First-principles data

r2SCAN with independent particles and HSE06's gap, at long wavelengths predicts that RbKCdSn [Pmmn] (gap: HSE06, wavelength: 589, thickness: 30) has an independent-particle refractive index in the long-wavelength limit of 3.33 and a static birefringence Δn (IPA) of 0.760.

r2SCAN with independent particles and HSE06's gap, at long wavelengths gives Zn<sub>9</sub>Ga<sub>4</sub>Te<sub>11</sub> [Cm] (gap: HSE06, wavelength: 589, thickness: 500) an independent-particle refractive index in the long-wavelength limit of 2.95 and a static birefringence Δn (IPA) of 0.025.

r2SCAN with independent particles and r2SCANh's gap, at long wavelengths predicts that Ca<sub>2</sub>FeOsO<sub>6</sub> [P2<sub>1</sub>/c] (gap: own, wavelength: 589, thickness: 50) has an independent-particle refractive index in the long-wavelength limit of 2.55 and a static birefringence Δn (IPA) of 0.029.

r2SCAN with independent particles and HSE06's gap, at long wavelengths predicts that MgGa(CN2)2(OH) [P1] (gap: HSE06, wavelength: 589, thickness: 500) has an independent-particle refractive index in the long-wavelength limit of 1.90 and a static birefringence Δn (IPA) of 0.598.

r2SCAN+rVV10 with independent particles and HSE06's gap, at long wavelengths gives ThMo6Se8 [R-3] (gap: HSE06, wavelength: 1550, thickness: 500) an independent-particle refractive index in the long-wavelength limit of 3.96 and a static birefringence Δn (IPA) of 0.261.

r2SCAN+U with independent particles and HSE06's gap, at long wavelengths gives vanadium monoxide [P6<sub>3</sub>/mmc] (gap: HSE06, wavelength: 589, thickness: 500) an independent-particle refractive index in the long-wavelength limit of 2.42 and a static birefringence Δn (IPA) of 0.157.

r2SCAN+rVV10 with independent particles and HSE06's gap, at long wavelengths gives technetium triiodide [Pmmn] (gap: HSE06, wavelength: 589, thickness: 30) an independent-particle refractive index in the long-wavelength limit of 2.86 and a static birefringence Δn (IPA) of 0.659.

r2SCAN+rVV10 with independent particles and HSE06's gap, at long wavelengths gives Al<sub>6</sub>(C<sub>3</sub>H<sub>8</sub>N<sub>6</sub>)F<sub>20</sub>·2H<sub>2</sub>O [P1] (gap: HSE06, wavelength: 200, thickness: 500) an independent-particle refractive index in the long-wavelength limit of 1.51 and a static birefringence Δn (IPA) of 0.155.

r2SCAN with independent particles and HSE06's gap, at long wavelengths predicts that Ba<sub>4</sub>YBi<sub>2</sub>TaO<sub>12</sub> [P2/m] (gap: HSE06, wavelength: 589, thickness: 500) has an independent-particle refractive index in the long-wavelength limit of 2.17 and a static birefringence Δn (IPA) of 0.162.

r2SCAN with independent particles and HSE06's gap, at long wavelengths predicts that ZnTaNbO<sub>6</sub> [P1] (gap: HSE06, wavelength: 589, thickness: 500) has an independent-particle refractive index in the long-wavelength limit of 2.02 and a static birefringence Δn (IPA) of 0.217.

r2SCAN with independent particles and r2SCAN's gap, at long wavelengths gives alpha-chromic oxide (gap: own, wavelength: 193, thickness: 500) an independent-particle refractive index in the long-wavelength limit of 2.56 and a static birefringence Δn (IPA) of 0.052. Experimentally, it has a refractive index of 2.5 (eskolaite, approximate value).

r2SCAN with independent particles and HSE06's gap, at long wavelengths gives Li2Nb4O11 [R3c] (gap: HSE06, wavelength: 589, thickness: 500) an independent-particle refractive index in the long-wavelength limit of 2.20 and a static birefringence Δn (IPA) of 0.051.